Simulation summary

* Sr3SnS4 in Pmm2: r2SCAN meta-GGA powder SHG coefficient 162 pm/V, largest nonlinear optical coefficient d with fundamental and second harmonic polarised in the same direction 288 pm/V, Miller δ 0.891 pm/V